Formula; Symmetry; System; Method; Remark; Log10 of the solubility in I atoms per host atom (100 °C); Log10 of the solubility in I atoms per host atom (400 °C); Log10 of the solubility in I atoms per host atom (800 °C)
TaN; P-6m2; interstitial I, I takes a site of N and pushes that atom out, under 1 bar of I2, if no compound forms; r2SCAN; "not checked against measurements; the small cell strains the interstitial, raising its energy"; -222.9; -125.9; -80.9
tungsten; Pm-3n; I_{i}, in equilibrium with HI and H2 at 1 bar each, compound phases excluded; RPBE on rescaled r²SCAN geometries; "not checked against measurements; the small cell strains the interstitial, raising its energy"; -164.6; -93.6; -60.6